chalcopyrite ZnSiP₂; AM05; isotropic modulus of rigidity 55.9 GPa; isotropic Young's modulus 139 GPa; effective isotropic Poisson ratio 0.245; elastic stiffness constant C11 143 GPa; elastic stiffness constant C12 62.3 GPa; elastic stiffness constant C13 66.6 GPa